Simulation summary

Within r2SCAN+U, ZnCo2SbO6 (P1) is found to have an effective electron mass at 4° to the c direction of 1.7 m₀, an electron effective mass in a direction tilted 15 degrees from the a axis of 7.7 m₀ and a conduction-band effective mass 15° off the ac-plane normal of 35 m₀. Within r²SCAN, Cs3RuOF5 (I4mm) is found to have an effective mass of electrons in the (001) plane of 19 m₀ and a m_e* along c of 6.0 m₀. Within r2SCAN+rVV10, Na2PaU2Se6 (C2/m) is found to have an effective mass of electrons along the crystallographic b axis of 0.44 m₀, a m_e* along a of 0.44 m₀ and an effective electron mass along c* of 0.85 m₀. Within r2SCAN+rVV10, Tl2LaPuS4 (P2/m) is found to have an electron effective mass in a direction tilted 2 degrees from the a axis of 4.0 m₀, an effective mass of electrons along the crystallographic b axis of 9.9 m₀ and an electron effective mass at 2° from c* of 28 m₀. Ca6As2PBr3 (C2/m) was studied in r2SCAN+rVV10, where its electron effective mass in a direction tilted 3 degrees from the a axis equals 0.45 m₀, its effective mass of electrons along the crystallographic b axis equals 0.46 m₀ and its electron effective mass at 3° from c* equals 0.49 m₀. Within r2SCAN+rVV10, Bi2ZnTiO6 (P4mm) is found to have an effective mass of electrons in the (001) plane of 0.43 m₀ and a m_e* along c of 0.44 m₀. Within r2SCAN+U, Na2BaMn(PO4)2 (P-3m1) is found to have an effective mass of electrons in the (001) plane of 0.54 m₀ and a m_e* along c of 0.50 m₀. buetschliite (K2Ca(CO3)2) was studied in r²SCAN, where its effective mass of electrons in the (001) plane equals 0.74 m₀ and its m_e* along c equals 1.3 m₀. RbLaTe2O8 (C2/c) was studied in r²SCAN, where its electron effective mass at 10° from c* equals 0.51 m₀, its effective mass of electrons along the crystallographic b axis equals 0.77 m₀ and its electron effective mass in a direction tilted 10 degrees from the a axis equals 0.80 m₀. In2V2O7 (Cm) was studied in r2SCAN+U, where its effective electron mass at 34° to the c direction equals 0.92 m₀, its effective mass of electrons along the crystallographic b axis equals 2.4 m₀ and its m_e* (34° from a*) equals 6.2 m₀. Within r2SCAN+U+rVV10, Mn5VCl12 (C2/m) is found to have an effective mass of electrons along the crystallographic b axis of 1.2 m₀ and a m_e* along a of 1.2 m₀. FePdPt2O6 (Cmmm) was studied in r2SCAN+U, where its m_e* along c equals 1.8 m₀, its m_e* along a equals 2.8 m₀ and its effective mass of electrons along the crystallographic b axis equals 4.6 m₀. C13H6F5N (P-1) was studied in r2SCAN+rVV10, where its electron effective mass at 5° from [011] equals 0.75 m₀, its electron effective mass at 14° from [01−1] equals 1.9 m₀ and its m_e* (3° from a*) equals 6.8 m₀. RbGdFeO3 (P21/m) was studied in r2SCAN+U, where its effective mass of electrons along the crystallographic b axis equals 0.54 m₀, its electron effective mass at 27° from [101] equals 0.64 m₀ and its electron effective mass at 7° from [10−1] equals 0.66 m₀. BaSn(AsO4)2 (P-3) was studied in r²SCAN, where its effective mass of electrons in the (001) plane equals 0.46 m₀ and its m_e* along c equals 0.53 m₀. Ba2TiO3F (P4/nmm) was studied in r2SCAN+U, where its effective mass of electrons in the (001) plane equals 0.67 m₀. CdThBr6 (R-3) was studied in r2SCAN+rVV10, where its effective mass of electrons in the (001) plane equals 1.7 m₀ and its m_e* along c equals 1.2 m₀. C8H8Cu3I3N6S (P-1) was studied in r2SCAN+rVV10, where its electron effective mass at 15° from [1−10] equals 2.1 m₀, its electron effective mass at 8° from [10−1] equals 6.3 m₀ and its electron effective mass at 24° from [111] equals 12 m₀. Ba2Ti6O11N2 (Cm) was studied in r²SCAN, where its effective mass of electrons along the crystallographic b axis equals 1.9 m₀ and its effective electron mass at 3° to the c direction equals 30 m₀. Within r2SCAN+rVV10, Rb2ZnBr4 (P21/c) is found to have an electron effective mass at 25° from c* of 0.40 m₀ and an effective electron mass m*_e (⊥ to that direction) of 0.38 m₀. LiSm2IrO6 (P21/c) was studied in r²SCAN, where its electron effective mass at 11° from c* equals 2.6 m₀, its electron effective mass in a direction tilted 11 degrees from the a axis equals 7.6 m₀ and its effective mass of electrons along the crystallographic b axis equals 15 m₀. Within r2SCAN+rVV10, C11H13N5O4 (P21) is found to have a m_e* along a of 2.9 m₀ and an effective mass of electrons along the crystallographic b axis of 11 m₀. Within r2SCAN+rVV10, SrTeCl6 (R-3) is found to have an effective mass of electrons in the (001) plane of 1.5 m₀ and a m_e* along c of 1.2 m₀. Within r²SCAN, K2B12F12 (C2/c) is found to have an electron effective mass at 17° from c* of 0.74 m₀, an electron effective mass in a direction tilted 17 degrees from the a axis of 0.76 m₀ and an effective mass of electrons along the crystallographic b axis of 0.77 m₀. Rb6H4S (Cmcm) was studied in r2SCAN+rVV10, where its m_e* along a equals 1.2 m₀, its m_e* along c equals 1.2 m₀ and its effective mass of electrons along the crystallographic b axis equals 3.3 m₀. Within r²SCAN, HoAcO3 (Pnma) is found to have an effective mass of electrons along the crystallographic b axis of 0.35 m₀, a m_e* along a of 0.37 m₀ and a m_e* along c of 0.38 m₀. Li2HfTiIr2Sn2 (P-4m2) was studied in r²SCAN, where its effective mass of electrons in the (001) plane equals 1.3 m₀ and its m_e* along c equals 0.83 m₀. Within r²SCAN, β-SrCN2 is found to have an effective mass of electrons in the (001) plane of 0.53 m₀ and a m_e* along c of 0.76 m₀. Within r²SCAN, Ca2GdSbO6 (Pc) is found to have a m_e* (4° from a*) of 1.3 m₀, an effective mass of electrons along the crystallographic b axis of 1.4 m₀ and an effective electron mass at 4° to the c direction of 1.4 m₀. Li2P3 (C2/m) was studied in r²SCAN, where its effective mass of electrons along the crystallographic b axis equals 0.24 m₀, its electron effective mass at 7° from [10−1] equals 0.34 m₀ and its electron effective mass at 10° from [101] equals 0.72 m₀. Na3Mg2SbS6 (C2/m) was studied in r²SCAN, where its m_e* (8° from a*) equals 0.72 m₀, its effective mass of electrons along the crystallographic b axis equals 1.1 m₀ and its effective electron mass at 8° to the c direction equals 2.1 m₀. Within r2SCAN+rVV10, C13H12BrN3O4 (Cc) is found to have a m_e* along c of 14 m₀.